Formula, Space group, System, Theory, Remark, Result
MoW2Ta, "Imm2, No. 44", -, DFT (PBEsol), without LO-TO splitting, highest optical phonon frequency at Γ 249 cm-1
AlPd5Mg2, "Pbam, No. 55", "(1 0 0) surface plane, 8.1-Å-thick slab", DFT (PBEsol), -, γ_surf 1.74 J m⁻²
PtRhMnMg, -, "(110) thin film, thickness ≈ 9 Å, Li substituted for the outermost Mg", HISS, -, theoretical Eg 0.00 eV
IrTiSi, "Pnma, No. 62", "Li_Ti center, 1 out of 8", PBEsol+DMFT, -, maximum long-time d-shell magnetic moment in the paramagnetic phase 0.176 μ_B; highest instantaneous on-site magnetic moment of the d electrons 1.602 μ_B
Ga6In2N7As, "P3m1, No. 156", "neutral V_In center (site 1 of 2), 48-atom host supercell", DFT (PBEsol), "doubtful: the moment doesn't fit the electron count, so bands are partly filled on this k-mesh", total magnetic moment per cell 1.583 μ_B; highest spin magnetic moment among all atomic sites 0.340 μ_B
SrPdSb, P63/mmc, -, BEEF-vdW, -, theoretical Eg 0.00 eV
SnCr4S8, "F-43m, No. 216", "(0 0 1) surface plane, 15.0-Å-thick slab", r2SCAN meta-GGA, -, average nearest-neighbour interatomic distance 2.367 Å; height difference between the highest and lowest nuclei in the film 12.99 Å; shortest interatomic distance 2.278 Å
NaBeP, P63/mmc, "(11-20) surface, 3.7 Å film", r2SCAN meta-GGA, -, γ_surf 0.88 J m⁻²
Al3Ag7, "Pmm2, No. 25", "(1 1 0) surface plane, 9.4-Å-thick slab", r²SCAN+D3(BJ), -, E_vac − EF 4.48 eV
Ga3PdRh2Sc3, "P31m, No. 157", "neutral Ga_Rh center, 27-atom supercell, referenced to the pure elements", PET-OMat-S (machine-learned potential), -, ΔEf 0.42 eV
ZnSc2O4, "R3m, No. 160", "neutral V_Sc center (6-fold site), 28-atom host supercell", r2SCAN meta-GGA, -, mean outward NN displacement Δr around the defect 0.183 Å; largest host-atom relaxation distance 0.258 Å
Ni3CoB2, "Fmm2, No. 42", -, PET-OMat-S (machine-learned potential), -, volume per atom 8.7 Å³/atom
Te2SeSO8, "Cm, No. 8", -, MACE-MPA-0 (machine-learned potential), -, highest Gamma-point phonon wavenumber of the calculated cell 843.5 cm-1; mixing energy relative to TeSeO4 and TeSO4 in the Ima2 structure -1.165 meV atom⁻¹
AlCuCo3, "P2/m, No. 10", -, vdW-DF, -, net magnetization 0.72 μ_B/atom
LiBH4, "Ama2, No. 40", "neutral V_Li center, 48-atom supercell, referenced to the pure elements", HSE06 hybrid DFT, doubtful: it includes the strain energy of another functional's geometry, ΔEf 5.28 eV
NiAl15Pd12Pt4La8, "I-4m2, No. 119", -, DFT-LDA, -, DOS near EF (about ±0.4 eV) 0.731 states/eV per atom